Compound; Symmetry; System; Theory; Energy relative to the unstrained cell [meV/atom]; Shear stress [GPa]
tetragonal AgInTe2; P-4m2; under +2.4% shear between [001] and [110]; SevenNet-l3i5 (machine-learned potential); 0.901; 0.344